Compound, System, Functional, Remark, Result
amorphous InGaZnO4 cooled from the melt at 3 K/ps, "In atom (bonded to 6 O; 3.42 Å from the defect) at interstitial H (charge -1; as H on metal; nearest metals Zn at 1.8 Å, In at 2.0 Å, Zn at 2.1 Å, Ga at 3.1 Å and Ga at 3.4 Å)", HSE06 on r2SCAN geometries, "such values missed their lab check, which had only other elements; a learned potential made the glass; usually not the lowest form at this charge; includes a lasting rearrangement of the glass", C_Q (e²qQ/h) of ¹¹⁵In 108 MHz
freestanding (111)-oriented monoclinic HfO2 (P21/c) thin film with a thickness of 5 cation layers, with 3 NH3 taken up on each face per 49 Å² cell, r2SCAN+rVV10, not checked against measurements, "(d_1,2 − d_bulk)/d_bulk for cation planes numbered from the surface (mean over both sides of the slab) 0.0 %; (d_2,3 − d_bulk)/d_bulk for cation planes numbered from the surface (mean over both sides of the slab) 0.2 %"
V_Si near the HfO2/Si(001) interface, "0.3 Å into the Si from interface 1, the upper (001) face of Si against HfO2, at a site bonded to 2 O + 2 Si, Fermi level at the VBM of Si, against Si", HISS, one site in one model; not converged with the cell's size; not checked against measurements, "formation energy, charge state -3 7.66 eV"
gaseous SiHFCl2, name: dichlorofluorosilane, ωB97X-D3(BJ), -, energy of zero-point vibrations 0.424 eV; lowest harmonic frequency 182 cm⁻¹; harmonic wavenumber of the highest-frequency mode 2351 cm⁻¹